Simulation summary

Crystal	Symmetry	Method	Remark	Result
rhombohedral In3AlAs4 (indium aluminum arsenide)	R3m	GGA-PBEsol	-	atomic volume 26.8 Å^3/atom
cubic Zr-Rh-Cu compound ZrRh2Cu	Fm-3m	r²SCAN-L	-	DOS within ~0.2 eV of EF 0.854 states/eV per atom; average electron speed at the Fermi level 2.852 10⁵ m/s
NiAu2	I4/mmm	GGA-PBEsol	-	single-crystal elastic constant C44 73.68 GPa; ν_VRH 0.407; longitudinal wave speed cL in a polycrystal 3.731 km/s; transverse wave speed cT in a polycrystalline solid 1.474 km/s; elastic-constant Debye temperature TD 202.6 K
hexagonal Hf-Zn compound Hf5Zn	P-62m	r²SCAN	without LO-TO splitting	highest phonon wavenumber at q = 0 (without LO–TO splitting) 156 cm-1